According to PET-OMAD-S (machine-learned potential), NaAlTe2 [I4/mcm, tetragonal] (+4.5% uniaxial strain along [100], other dimensions held) has an energy difference ΔE with respect to the unstrained lattice of 4.881 meV atom⁻¹ and a uniaxial stress (tension positive) of 1.094 GPa.
According to PBE+D3(BJ), AgGaSSe [Pm, monoclinic] (-1.5% biaxial strain in the (010) plane) (remark: doubtful) has a DOS near E_F (about ±0.2 eV) of 0.347 states/eV per atom and an energy difference ΔE with respect to the unstrained lattice of 3.309 meV atom⁻¹.